DFT results

Calculations on the CaInAs(100) surface (P4/nmm) (film thickness 12.5 Å) with HSE12 (remark: doubtful) yield a work function of 3.88 eV.

Calculations on a neutral vacancy on the O sublattice (site 6 of 8) in Al2TaNbO8 (Cm) (supercell of 36 atoms) with DFT-PBEsol yield a net spin moment of the cell of 2 μB and a largest spin moment on one atom of 0.443 μB.

Calculations on the (001) surface of Nb4Ru (C2/m) (8.5 Å film) with DFT-HSE06 (remark: doubtful: it includes the strain energy of another functional's geometry) yield a surface energy of 2.65 J/m².

With SCAN+rVV10, we obtain for the (100) surface of MgAgCu2 (I4/mmm) (7.7 Å film) (remark: doubtful) a density of states within about 0.2 eV of the Fermi level of 0.296 states/eV per atom.

With M06-SX, we obtain for Ca-site Cd in CaMgY2Au4 (R-3m) (1/4 substitution) a density of states within about 0.4 eV of the Fermi level of 0.398 states/eV per atom.

Calculations on Y3Sc7 (C2/m) with DFT-PBEsol yield an elastic Debye temperature of 283.8 K.

With rVV10, we obtain for a neutral vacancy on the Se sublattice (next to 3 Mo) in WMo3Se4Te4 (Pmm2) (24-atom supercell, elemental reference states) a formation energy of 2.90 eV.

With DFT-r2SCAN, we obtain for a 2D slab of BiTeSe4 (P2/m) (N = 4 layers) a work function of 5.82 eV.

With HLE17, we obtain for Na4CdHgSn2Se8 (P-42m) a mean electron effective mass of 0.29 electron masses.

Calculations on Cu-site Fe (9-fold site) in Sc3Cu4Sn2 (P31m) (1/12 substitution) with DFT-HSE06 (remark: doubtful: it includes the strain energy of another functional's geometry) yield a substitution energy of 0.95 eV.

Calculations on Pd3Cu5 (Cmmm) with DFT-PBEsol yield a density of states within about 0.4 eV of the Fermi level of 0.574 states/eV per atom.

Calculations on Ti2SbS (R3m) with HSE12 yield a density of states within about 0.4 eV of the Fermi level of 0.449 states/eV per atom.

With DFT-PBEsol, we obtain for Mn substituting for In in InSnBr3 (R3c) (1 in 6) a mean distance from the doped site to its 6 nearest neighbours of 2.675 Å and a change in volume per atom of -4.020 %.

Calculations on Ru-site Au (site 2 of 3) in Ru5NiAl6 (P4/mmm) (1/20 substitution) with HSEsol yield a density of states within about 0.4 eV of the Fermi level of 0.409 states/eV per atom.

Calculations on YAlSi (I4_1md) with DFT-r2SCAN yield a density of states within about 0.2 eV of the Fermi level of 0.114 states/eV per atom.

Calculations on a neutral vacancy on the Ti sublattice in Ti2Pd2InSb (Fdd2) (supercell of 24 atoms) with HISS (remark: doubtful) yield a net spin moment of the cell of 4 μB and a largest spin moment on one atom of 1.110 μB.

With DFT-r2SCAN, we obtain for a neutral vacancy on the Sn sublattice (next to 4 S and 2 Se) in TiSnS2Se2 (Cm) (supercell of 36 atoms) a density of states within about 0.4 eV of the Fermi level of 0.172 states/eV per atom.

Calculations on A15 Mo3Si (Pm-3n) with PBEsol+DMFT yield a largest lasting moment of a d shell in the paramagnet of 0.077 μB and a largest instantaneous moment of a d shell of 1.739 μB.

Calculations on Ge substituting for Ga (site 1 of 3) in In4Ga3P6As (R3m) (1 in 9) with DFT-r2SCAN (remark: doubtful) yield a substitution energy of 1.52 eV.

With DFT-PBEsol, we obtain for a neutral vacancy on the Sn sublattice in Hf2Ni9Sn (P4/mmm) (supercell of 48 atoms) a mean outward shift of the defect site's first shell of neighbours of -0.088 Å and a largest shift of a host atom of 0.095 Å.

Calculations on neutral Cd on the Hg site (next to 3 S and 1 Te) in Cd2Hg2S3Te (Pm) (supercell of 32 atoms) with DFT-r2SCAN yield a theoretical gap between filled and empty levels of 0.092 eV.

Calculations on a neutral vacancy on the Ni sublattice (site 2 of 3) in Ca2Ni4ZnP3 (P-4m2) (supercell of 30 atoms) with PBEsol+DMFT yield a largest lasting moment of a d shell in the paramagnet of 0.089 μB and a largest instantaneous moment of a d shell of 0.997 μB.

With HISS, we obtain for CoB2O4 (C2/c) (remark: not the ground state) a theoretical gap between filled and empty levels of 4.797 eV and a largest spin moment on one atom of 2.718 μB.

Calculations on O-site Br (site 3 of 4) in LaTaO4 (Cmc2_1) (1/16 substitution) with DFT-r2SCAN (remark: doubtful: it includes the strain energy of another functional's geometry) yield a substitution energy of 5.74 eV.